- amorphous MoN with one added Pd atom, relaxed from the largest voids, mean over sites: r2SCAN (remark: this method missed its lab check; a learned potential made the glass; some hops end in hardly any well; the glass settled further at some sites; single hops understate the barrier to diffusion) migration barrier of the lowest-energy single hop, relative to its starting site 1.26 eV
- an extra Pd atom in amorphous Mo2C, relaxed from the largest voids, mean over sites: RPBE on r2SCAN geometries (remark: the same calculation in r2SCAN missed its lab check; a learned potential made the glass; other atoms move most in some hops; some hops don't start from their lowest state; single hops understate the barrier to diffusion) migration barrier of the lowest-energy single hop, relative to its starting site 1.70 eV, solution energy at the transition state of the lowest-barrier hop (bulk Pd reference) 3.17 eV
- amorphous Ru₅₀Ti₅₀ with one added Ta atom, relaxed from the largest voids, mean over sites: PBEsol on r2SCAN geometries (remark: the same calculation in r2SCAN missed its lab check; a learned potential made the glass; single hops understate the barrier to diffusion) migration barrier of the lowest-energy single hop, relative to its starting site 1.10 eV
- amorphous Ti₃₈B₂₅N₃₇ with one added Nb atom, relaxed from the largest voids, mean over sites: RPBE on r2SCAN geometries (remark: the same calculation in r2SCAN missed its lab check; a learned potential made the glass; the glass settled further at some sites; single hops understate the barrier to diffusion) migration barrier of the lowest-energy single hop, relative to its starting site 2.13 eV, solution energy at the transition state of the lowest-barrier hop (bulk Nb reference) 1.82 eV
- amorphous Ru₅₀Zr₅₀ with one added Ga atom, relaxed from the largest voids, mean over sites: RPBE on r2SCAN geometries (remark: the same calculation in r2SCAN missed its lab check; a learned potential made the glass; single hops understate the barrier to diffusion) migration barrier of the lowest-energy single hop, relative to its starting site 1.04 eV
- amorphous TiSi with one added Sb atom, relaxed from the largest voids, mean over sites: PBEsol on r2SCAN geometries (remark: the same calculation in r2SCAN missed its lab check; a learned potential made the glass; single hops understate the barrier to diffusion) migration barrier of the lowest-energy single hop, relative to its starting site 1.73 eV, solution energy at the transition state of the lowest-barrier hop (bulk Sb reference) 2.74 eV
- an extra Li atom in amorphous MoN, relaxed from the largest voids, mean over sites: PBEsol on r2SCAN geometries (remark: the same calculation in r2SCAN missed its lab check; a learned potential made the glass; the glass settled further at some sites; single hops understate the barrier to diffusion) migration barrier of the lowest-energy single hop, relative to its starting site 1.02 eV, solution energy at the transition state of the lowest-barrier hop (bulk Li reference) 0.01 eV
- amorphous Ni₆₀Nb₄₀ with one added Zn atom, relaxed from the largest voids, mean over sites: RPBE on r2SCAN geometries (remark: the same calculation in r2SCAN missed its lab check; a learned potential made the glass; single hops understate the barrier to diffusion) migration barrier of the lowest-energy single hop, relative to its starting site 1.16 eV
- amorphous Ru₇₂B₂₈ with one added Si atom, relaxed from the largest voids, mean over sites: r2SCAN (remark: this method missed its lab check; a learned potential made the glass; single hops understate the barrier to diffusion) migration barrier of the lowest-energy single hop, relative to its starting site 1.24 eV
- an extra Re atom in amorphous Ta50Si20N30, relaxed from the largest voids, mean over sites: RPBE on r2SCAN geometries (remark: the same calculation in r2SCAN missed its lab check; a learned potential made the glass; single hops understate the barrier to diffusion) migration barrier of the lowest-energy single hop, relative to its starting site 1.08 eV
- amorphous Zr₄₁Si₁₁N₄₈ with one added Ag atom, relaxed from the largest voids, mean over sites: RPBE on r2SCAN geometries (remark: the same calculation in r2SCAN missed its lab check; a learned potential made the glass; single hops understate the barrier to diffusion) migration barrier of the lowest-energy single hop, relative to its starting site 0.85 eV, solution energy at the transition state of the lowest-barrier hop (bulk Ag reference) 2.10 eV
- amorphous TaC with one added Bi atom, relaxed from the largest voids, mean over sites: RPBE on r2SCAN geometries (remark: the same calculation in r2SCAN missed its lab check; a learned potential made the glass; the glass settled further at some sites; single hops understate the barrier to diffusion) migration barrier of the lowest-energy single hop, relative to its starting site 2.67 eV, solution energy at the transition state of the lowest-barrier hop (bulk Bi reference) 5.05 eV